DFT results

PBEsol gives Ga₂CaO₄ [#11] a formation energy per atom of -2.28 eV atom⁻¹.